Simulation summary

Task: estimate the HSE06 result for AgK2OBr (space group P4/mmm).
Answer: calculated band gap 2.36 eV

Task: estimate the HISS+SOC result for ordered CsK0.5Rb0.5AuP (space group Pm) (pressurized to 8 GPa).
Answer: calculated band gap 1.17 eV

Task: estimate the sX-LDA result for PdAl (space group Pm-3m) (on the lattice of PdCu).
Answer: calculated band gap 0.00 eV

Task: estimate the PBEsol result for GaAgPH (space group P3m1) (same cell size and shape as KGaPH).
Answer: calculated band gap 0.36 eV